[r²SCAN] Fe3CoNi2 (space group C2/m), (010) surface plane, film 7.2 angstroms in thickness: net spin moment = 2.01 μB/atom